r2SCAN+rVV10 predicts that Zn4Sb2S7 in Imm2 has a density of 4.09 g/cm³ and a cohesive energy of 3.25 eV/atom.